Computed values

Within PBEsol, CsRb2MnO4 (I-4) (on the lattice of CsRb2ReO4) is found to have a largest atomic spin magnetic moment of 1.456 Bohr magnetons.
W2CuAl (Pmmm) was studied in BEEF-vdW (remark: without LO-TO splitting), where its ω_max(Γ) equals 343 cm⁻¹.
monoclinic K2HfF4BrCl (Cm, No. 8) was studied in PBEsol, where its ε(0) equals 7.7.
cubic AgSnBi (F-43m, No. 216) was studied in r2SCAN, where its lowest Γ-point phonon frequency excluding acoustic modes (imaginary reported as negative) equals 41.04 cm⁻¹.